DFT results

gas-phase reaction Co(EtCp)2 + NH3 → Co(EtCp)(NH2) + EtCpH by transition-state theory on r²SCAN-D4//PBE0-D3(BJ) (remark: not checked against measurements; the saddle lies below the separated products; a ground state's spin is unsure; the products need a change of spin; the barrier from the reactants' complex may be much higher) → log10(k′/s⁻¹), with k′ the pseudo-first-order rate constant at 100 Pa co-reactant and 200 °C -10.3, log10(k′/s⁻¹), with k′ the pseudo-first-order rate constant at 100 Pa co-reactant and 300 °C -8.2, log10(k′/s⁻¹), with k′ the pseudo-first-order rate constant at 100 Pa co-reactant and 400 °C -6.6
isolated neutral In–Lu diatomic system, lowest electronic state found, head-on collision, by centre-of-mass energy by scalar-relativistic r²SCAN (remark: not checked against measurements) → minimum approach distance at an energy of 1000 eV 0.727 Å, minimum approach distance at an energy of 3000 eV 0.536 Å
the 180° domain wall on (11-20) in wurtzite Al0.750Mg0.125Ti0.125N, the armchair inversion boundary, one random arrangement of 240 sites by r²SCAN+rVV10 (remark: not checked against measurements) → DW energy 261 mJ/m², mean energy barrier for one-step propagation of a planar domain wall 216 mJ/m²
InGaZnO4 (amorphous), Ga atom (neighbours O at 1.80, 1.84, 1.88 and 1.89 Å; nearest metal Ga at 2.71 Å), defect-free, quenched sample 7 by r²SCAN ΔSCF (remark: not checked against measurements; a learned potential made the glass) → Ga 2p XPS binding energy shift vs. the mean over Ga atoms in the defect-free film 0.65 eV
Si dangling bond (backed by two O and one Si) with P in place of the Si near the interface of SiO2 on Si(110), 1.4 Å into the amorphous SiO2 from interface 1 by HSE06 (remark: one site in one model) → spin-only total magnetic moment of the supercell, charge state 0 0.00 Bohr magnetons, nearest-neighbor distance of the P atom, to O, charge state 0 1.611 Å, net atomic charge on the P atom from IAO population analysis, charge state 0 0.93 e
fcc iridium, Ir vacancy by RPBE (remark: the same calculation in PBEsol missed its lab check) → isotropic elastic dipole (positive for lattice expansion) -11.1 eV
H2S adsorbed on bare NiSi(010), in the setting Pnma, whose b is the shortest axis, coverage 0.89 per nm², intact by r²SCAN+rVV10 (remark: not checked against measurements; the thin slab distorts; the surface is metastable, as it has a lower form; at best metastable, as a reacted form is lower in r2SCAN+rVV10; a bond of the surface opens) → E_slab+ads − E_slab − E_ads,free -1.12 eV
gas-phase reaction WCl5 + Si(CH3)(OSiH3)3 → W(CH3)Cl4 + SiCl(OSiH3)3, second reactant: a molecular model of a methyl; surface modeled: a low-k organosilicate by ωB97M-V//ωB97X-D3(BJ) (remark: not checked against measurements; strong spin-orbit coupling is left out) → ΔH‡ (298 K, doublet path, vs. separated reactants) 136.4 kJ/mol
O/Pt(111) with 1.2 O atoms nm⁻² adsorbed on the originally clean surface, 0.80 nm² cell by r²SCAN+rVV10 (remark: r2SCAN+rVV10's magnetism here may be an artefact; this method missed its lab check on level shifts) → work function 5.86 eV, work function change relative to the unmodified surface 0.07 eV
β-Si3N4(0001) with a mixed termination of 6.0 OH nm⁻² and 6.0 NH nm⁻², etch step (*N)2(*NH)Si(OH) + HF(g) → (*N)2(*NH)SiF + H2O(g) (HF replacing OH, with a neighbouring group of the surface as the proton's relay), 1.50 nm² cell by HSE06-D3(BJ)//r²SCAN+rVV10 (remark: not checked against measurements; the surface is metastable, as it has a lower form) → adsorption energy of the pre-reaction complex (negative if exothermic) -0.52 eV, ΔE_rxn with reactants and products at infinite separation -0.26 eV, energy of the adsorbed products relative to the separated reactants -0.76 eV, energy required to desorb the volatile reaction product 0.50 eV
free-standing HfO2 slab (parent phase: non-polar orthorhombic Pbcn, orientation: (111), cation layers: 5), indexed on a 4.9 × 5.7 × 5.2 Å cell, at +1.5% biaxial strain, bare by one-shot HSE06 on r²SCAN+rVV10 orbitals and geometries (remark: not checked against measurements; the k-mesh can miss a band edge) → E_vac − E_VBM averaged over both surfaces 7.69 eV, mean electron affinity of the two faces 2.04 eV, calculated band-gap energy (counting any surface states) 5.7 eV
substrate-free TiO2 film (tetragonal rutile, P42/mnm) with (101) orientation and 6 layers of cations, 2×1 cell, with 7 H2O taken up on each face per 50 Å² cell by one-shot HSE06 on r²SCAN+rVV10 orbitals and geometries (remark: this method missed its lab check; some molecules are loosely bound and turn easily; sensitive to the arrangement of H; the k-mesh can miss a band edge) → ionisation potential from the bulk valence band maximum at the higher-vacuum-level face 7.55 eV, IE from the bulk valence band edge (lower-E_vac face) 7.43 eV
O_i defect in amorphous In-Ga-Zn oxide, cation ratio In:Ga:Zn = 4:1:1, at a site where it rests at charge 0 as a peroxide ion, with O bonded to Ga at 1.89 Å, In at 2.26 Å, and O bonded to Zn at 1.98 Å, In at 2.21 Å, Ga at 2.21 Å by HSE06 (relaxed in HSE06) (remark: a learned potential made the glass; not checked against measurements, and a related check on crystals missed; one site in one model; includes a lasting rearrangement of the glass) → acceptor level (0/1−) below E_c 1.18 eV, double acceptor level (1−/2−) below E_c 0.99 eV, transition level (0/2−) above E_v 1.35 eV, acceptor ionization energy (0/1−) 1.25 eV, double acceptor level (1−/2−) above E_v 1.44 eV
gaseous ScCp2(tBu) by PBE0-D3(BJ) → shortest center-to-ligand Sc-C distance 2.263 Å, maximum Sc-C distance between the central atom and its ligands 2.494 Å, IAO atomic charge at the Sc centre 1.24 e, QTAIM atomic charge q(Sc) at the central atom 1.78 e
zinc- and titanium-codoped wurtzite GaN, with 12.5% and 12.5% of cation sites occupied, respectively, stress-free, one quasi-random Ga36Zn6Ti6N48 cell, single domain by HSE06 (remark: not checked against measurements) → stress-form piezoelectric constant (e33) 0.90 C m⁻², stress-form piezoelectric constant (e31) -0.40 C m⁻², stress-form piezoelectric constant (e15) -0.21 C m⁻², effective piezoelectric stress coefficient e31,f of a clamped film -0.69 C m⁻²
interstitial H in the Σ5 (210)[001] symmetric tilt GB of the L1_2 phase Al3Sc, one solute atom per 1.12 nm² by r2SCAN (remark: not checked against measurements) → interstitial segregation energy from bulk Al3Sc at the lowest-energy segregation site (negative if exothermic) -0.47 eV
amorphous multicomponent oxide with In, Ga and Zn cations in a mole ratio of 2:2:1, Zn atom (bonded to 4 O; 2.70 Å from the defect) at interstitial H (charge -1; as a hydroxyl; nearest metals Ga at 2.7 Å, Zn at 2.7 Å, In at 2.9 Å, In at 2.9 Å and In at 3.1 Å) by r2SCAN (remark: not checked against measurements; a learned potential made the glass; metals trap two of the electrons, and in HSE06 such forms are almost never as stable as charge +1; without the cell's charged background, about 0.2 eV higher per unit of positive charge; with the core hole its sign may differ) → Zn 1s XPS binding energy shift (initial-state approximation) referenced to the mean of all Zn sites in the defect-free film 0.39 eV, initial-state contribution to the Zn 1s binding energy shift, referenced to the same atom with no defect present 0.03 eV
low quartz (silicon dioxide), Se incorporated on the O sublattice, charge +1, spin 1/2, about C1 symmetry by DD-PBE0 on HSE06 geometries → total net spin on oxygen atoms 0.16 electrons, total net spin on selenium atoms 0.85 electrons, total net spin on silicon atoms 0.00 electrons
L11 silver antimony telluride, r2SCAN structure by r²SCAN+SOC (remark: without dispersion, so weakly bound layers or chains may lie too far apart; the lattice has imaginary phonons at 295 K in one or more functionals) → specific Sharvin conductance, (0001) plane 0.161 ×10¹⁵ S/m², specific Sharvin conductance, (10-10) plane 0.162 ×10¹⁵ S/m², specific Sharvin conductance, (11-20) plane 0.160 ×10¹⁵ S/m², specific Sharvin conductance, (10-11) plane 0.158 ×10¹⁵ S/m²
amorphous multicomponent oxide with In, Ga and Zn cations in a mole ratio of 3:2:1, O atom (bonded to 2 In and 1 Zn; 3.55 Å from the defect) at interstitial H (charge -1; as a hydroxyl; nearest metals Ga at 2.4 Å, In at 2.8 Å, In at 2.9 Å, In at 3.1 Å and Ga at 3.1 Å) by HSE06 on r²SCAN geometries (remark: such values missed their lab check; a learned potential made the glass; metals trap two of the electrons, and in HSE06 such forms are almost never as stable as charge +1; includes a lasting rearrangement of the glass) → ¹⁷O quadrupole coupling constant (C_Q) 4.01 MHz
HZO [Pc], Al incorporated on the Hf sublattice, polar orthorhombic phase, Hf and Zr in alternate (001) planes, charge +1, spin 1, about C1 symmetry, nucleus: Zr with 7 O at 2.04 to 2.29 Å, 3.8 Å from the atom with the most spin by PBEsol on HSE06 geometries (remark: a lower, rearranged state exists; the isotropic part lacks core polarization) → ⁹¹Zr anisotropic hyperfine coupling constant b (A∥ = a + 2b) -0.20 MHz
bare W(110), reaction Ru(tmm)(CO)3 → C7H5O3Ru* + H* (by C-H scission; Ru(tmm)(CO)3 = tricarbonyl(trimethylenemethane)ruthenium), 1.13 nm² cell by optB88-vdW//r²SCAN+rVV10 (remark: not checked against measurements) → ΔE, separated reactants → adsorbed products -5.52 eV
reaction Ru(hfac)* → Ru* + hfac* on Ru(0001), hfac: hexafluoroacetylacetonate by r²SCAN+rVV10//rev-vdW-DF2 (remark: this method puts whole depositions too far uphill) → reaction energy relative to isolated adsorbed species, without coadsorbate interactions -0.08 eV
amorphous indium gallium oxide with an atomic In:Ga ratio of 1:5, O atom (neighbours Ga at 1.86 Å (which has 4 O), Ga at 1.89 Å (5 O), Ga at 1.89 Å (4 O); H at 2.23 Å; 2.23 Å from the defect) at interstitial H (charge 0; as H on metal; nearest metals Ga at 2.1 Å, Ga at 2.1 Å, Ga at 2.6 Å, Ga at 3.0 Å and Ga at 3.1 Å) by LAK on r²SCAN geometries (remark: a learned potential made the glass; this form is never the stable one in HSE06) → s contribution to the local spin moment in the PAW sphere 0.004 electrons, p-orbital spin population in the atom's PAW sphere 0.073 electrons